Si on Hf's site in a stack of monoclinic HfO2(001) between Ti3AlC(001) electrodes (2.9 Å from the electrode's outer plane at interface 1, at a site bonded to 6 O, 7.5×10¹³ per cm²) was studied in DFT (r2SCAN) (remark: one site in one model; another form of the defect shifts it differently; only its sign was checked against measurements), where its shift of the electron barrier (positive if the effective work function rises) equals 0.05 eV.
the elementary step cyclo[C(CH3)CH2CH2CH2CH]* → cyclo[C(CH3)CH2CH2CHCH]* + H* on the Ir(211) surface was studied in RPBE//rev-vdW-DF2, where its activation barrier from the adsorbed reactant equals 0.31 eV and its energy of the transition state relative to the gas-phase reactant equals -0.55 eV.
Within r2SCAN on r2SCAN+rVV10 geometries, La in place of Hf at the 180° domain wall on (010) in polar orthorhombic (Pca21) HfO2 (with the tetragonal pattern reversed and the polar layers in register, which is locally Pbca, charge -1, defect at (0, 0, 0) of the non-polar parent's cell, one defect per 53 Å² of wall) (remark: not checked against measurements; uncorrected for its images' field, which can attract the wall) is found to have a binding energy to the wall (positive if they attract) of 0.082 eV and a size of its energy difference between the two domains of 0.000 eV.
InAs (F-43m) with Be on 6.25% of the In sites (1.1×10²¹ cm⁻³) (periodic array of neutral dopants, at the undoped r2SCAN+rVV10 lattice, no spin-orbit coupling) was studied in LAK on r2SCAN geometries (remark: not checked against measurements), where its band velocity relative to the undoped band's (corrected for the array's band folding, at the Fermi surface) equals 0.97, its spectral weight kept by the unfolded band (at the Fermi surface) equals 96 %, its share of the band on Be (at the Fermi surface) equals 0.9 % and its share of the band on the replaced atom before doping (at the Fermi surface) equals 1.7 %.
the gas-phase fragmentation [NHCl2]⁻ (weakly associated fragments) → [NHCl]⁻ + Cl was studied in ωB97M-V//ωB97X-D3(BJ) (remark: not checked against measurements), where its dissociation energy at 0 K equals 3.07 eV.
Acetylacetone (enol) adsorbed on amorphous Si3N4 with surface densities of 4.3 NH2 and 4.3 NH per nm² (1.16 nm² cell) was studied in transition-state theory on optB88-vdW//r2SCAN+rVV10 (remark: not checked against measurements; one patch of a glass that a learned potential made; the slab has a lower form), where its Arrhenius activation energy of molecular desorption (250 °C) equals 0.73 eV, its log10 of the rate constant of molecular desorption in s⁻¹ (150 °C) equals 8.6, its log10 of the rate constant of molecular desorption in s⁻¹ (250 °C) equals 10.3, its log10 of the rate constant of molecular desorption in s⁻¹ (350 °C) equals 11.4 and its log10 of the rate constant of molecular desorption in s⁻¹ (450 °C) equals 12.2.
Within RPBE + defect scattering theory, off-center H on Si's site in Ni2Si (Pnma) (remark: not checked against measurements) is found to have a residual resistivity in the dilute limit (averaged over directions) of 15.4 μΩ cm per at.%.
Within HISS, interstitial O2 in a-InGaZnO with In:Ga:Zn = 1:1:2 (at a site beside a void where it rests at charge 0 as a triplet O2 molecule, with O bonded to no metal, and O bonded to no metal, Fermi level at the conduction band minimum, against O2 gas) (remark: a learned potential made the glass; not checked against measurements, and a related check on crystals missed; without dispersion; one site in one model; includes a lasting rearrangement of the glass) is found to have a formation energy (charge -2) of -1.78 eV.
Within r2SCAN+rVV10, a 5-atom Fe cluster on monolayer MoS2 (lowest heaped or upright form) is found to have a shortest Fe-Fe distance within the cluster of 2.31 Å, a shortest distance to a surface S atom of 2.18 Å, a net Bader charge on the cluster of 1.75 e, a net Hirshfeld spin moment on the cluster of 13.0 μB and an adhesion energy against the free cluster frozen in this shape (positive if bound) of 3.74 eV.
atomic S adsorbed on Si(100)-(2×1), with one H on each dimer atom (coverage 0.85 per nm²) was studied in ωB97M-V//r2SCAN+rVV10 (remark: not checked against measurements; a bond of the surface opens), where its adsorption energy (negative if bound) equals -4.44 eV.
Within DD-PBE0 on HSE06 geometries, the oxygen–aluminum complex (O(i)–Al(Ga)) in β-Ga2O3 (C2/m) (charge +1, spin 1/2, on the Ga site with 6 O at a mean 2.00 Å, about C1 symmetry, nucleus: Ga with 6 O at 1.91 to 2.09 Å, 2.91 Å from the atom with the most spin) is found to have a quadrupole coupling eQVzz/h of ⁶⁹Ga of -14.0 MHz and a net spin on the atom (in its Voronoi cell) of -0.002 electrons.
Cd on Mg's site in MgO (Fm-3m) (in its lowest form at each charge) was studied in hybrid DFT (HSE06) (remark: the supercell may bias an open shell's anisotropy; not checked against measurements), where its transition level above the valence band top at a hydrostatic volume change of -1.5% (+1/0) equals 0.305 eV, its transition level above the valence band top at a hydrostatic volume change of +1.5% (+1/0) equals 0.291 eV, its transition level above the valence band top at -2% biaxial strain in the (001) plane in the most favourable orientation (+1/0) equals 0.352 eV, its transition level above the valence band top at +2% biaxial strain in the (001) plane in the most favourable orientation (+1/0) equals 0.308 eV, its transition level above the valence band top at -1% strain under uniaxial stress along [110] in the most favourable orientation (+1/0) equals 0.289 eV and its transition level above the valence band top at +1% strain under uniaxial stress along [110] in the most favourable orientation (+1/0) equals 0.260 eV.
the gas-phase dissociation BF3(OMe2)⁺ (in loosely held pieces) → BF3⁺ + Me2O was studied in ωB97M-V//ωB97X-D3(BJ) (remark: not checked against measurements; unsure, as CCSD(T) disagrees), where its dissociation energy at 0 K equals 5.64 eV.
C in place of one Ti atom 1.8 Å below the Si-terminated C54-TiSi2(111) surface (axes a < b < c, C relaxes off the site) was studied in RPBE on rescaled rev-vdW-DF2 geometries (remark: the same calculation in rev-vdW-DF2 missed its lab check on pure metals; the clean surface is partly reconstructed; reference state: metastable, as a structure with a displaced host atom lies lower), where its segregation energy (from the like site 4.7 Å deep, negative if this site is favored) equals -1.15 eV.
the carbon–strontium neutral-atom pair in isolation (lowest electronic state found, spin-unrestricted) was studied in scalar-relativistic MP2 (remark: unlike r2SCAN's), where its net number of unpaired spins (1.8 Å apart) equals 0.00.
the arsenic–krypton neutral-atom pair in isolation (lowest electronic state found) was studied in scalar-relativistic r2SCAN, where its energy of the next electron configuration found above the lowest (0.3 Å apart) equals 0.73 eV, its energy of the next electron configuration found above the lowest (0.4 Å apart) equals 0.34 eV, its energy of the next electron configuration found above the lowest (0.5 Å apart) equals 0.40 eV, its energy of the next electron configuration found above the lowest (0.6 Å apart) equals 0.59 eV, its energy of the next electron configuration found above the lowest (0.8 Å apart) equals 0.74 eV and its energy of the next electron configuration found above the lowest (2.2 Å apart) equals 0.86 eV.
A tungsten interstitial defect (W(i)) in cubic SrTiO3 was studied in r2SCAN with HSE06 band edges (remark: a lower state may be missing; an unsure finite-size correction), where its zero phonon line (hole capture at charge +5) equals 2.02 eV, its relaxation energy (hole capture at charge +5) equals 0.86 eV, its mean phonon energy (hole capture at charge +5) equals 62 meV, its lower bound on the Huang Rhys factor (hole capture at charge +5) equals 13.7, its classical barrier to nonradiative capture (hole capture at charge +5) equals 0.40 eV and its emission width at 300 K (hole capture at charge +5) equals 0.60 eV.
Within RPBE on r2SCAN geometries, vacancy-mediated iron diffusion in NiAl (Pm-3m) (on Ni's site, paired with a vacancy of Ni) (remark: not checked against measurements; an upper bound; activation energies built on it missed their lab check) is found to have a migration barrier (in all three dimensions) of 2.55 eV and a top of the highest hop in which the guest moves (above the lowest guest-vacancy pair) of 2.53 eV.
Within DFT (PBEsol), niobium replacing zinc (NbZn) in zincite (ZnO) (charge +3) is found to have a distance from Nb to O (the 4 nearest O) of 1.87 Å and a stretching force constant between Nb and O (the 4 nearest O) of 21.6 eV/Å².
Within HSE06 on r2SCAN+rVV10 geometries, tetragonal P42/nmc Hf0.5Zr0.5O2 (clamped to the polar phase's (001) plane at 0% biaxial strain, in its own lowest orientation, one quasi-random Hf16Zr16O64 cell) (remark: not checked against measurements) is found to have a highest filled level relative to the polar Pca21 film's (aligned at the anions) of -0.17 eV and a lowest empty level relative to the polar Pca21 film's (aligned at the anions) of 0.10 eV.
gaseous Sb(SiMe3)2 (name: bis(trimethylsilyl)antimony) was studied in ωB97M-V//ωB97X-D3(BJ), where its Sb 5p share of the orbital emptied by vertical ionization equals 90 % and its root-mean-square radius of the orbital emptied by vertical ionization equals 1.9 Å.
Within r2SCAN+rVV10, one Ni atom on free-standing monolayer h-BN with a Stone-Wales defect (where it lands from above, in a periodic sheet of 72 atoms) (remark: the atom heals the defect) is found to have a highest filled level relative to the vacuum (on the atom's side) of -4.18 eV and a lowest empty level relative to the vacuum (on the atom's side) of -2.66 eV.
Within ωB97M-V//ωB97X-D3(BJ), the gas-phase Cl-loss channel [NHCl]⁺ → [NH]⁺ + Cl (remark: not checked against measurements; a ground state's spin is unsure) is found to have a dissociation energy at 0 K of 5.68 eV.
the reaction 3 MoO2Br2(g) + 4 CO(g) → Mo(s) + 2 MoOBr3(g) + 4 CO2(g) was studied in ωB97M-V with measured sublimation enthalpies (remark: this method missed its lab check), where its reaction enthalpy at 298 K equals -3.58 eV.